Calculated properties

Calculations on CdCaTl4O8 [R3m] with DFT (r2SCAN) yield a lightness (L*) of 51, a CIELAB a* of 0.00, a colour coordinate b* of 4 and a C* value in CIELAB color space of 4.
Calculations on Al2CuCa [Cmcm] with DFT (r2SCAN) yield a lightness (L*) of 79, a CIELAB a* of -1, a colour coordinate b* of -1 and a C* value in CIELAB color space of 2.
Calculations on VNbCSe2 [P3m1] with r²SCAN+rVV10 yield a lightness (L*) of 72, a CIELAB a* of 2, a colour coordinate b* of -1 and a C* value in CIELAB color space of 2.
Calculations on Ga2Ir3Mg2 [R-3m] with DFT (r2SCAN) yield a lightness (L*) of 83, a CIELAB a* of -1, a colour coordinate b* of 7 and a C* value in CIELAB color space of 7.